First-principles data

Within r²SCAN+rVV10, the neutral V_Cl defect in BiAuCl6 [P-1] is found to have a ΔM_tot per vacancy of 1 Bohr magnetons.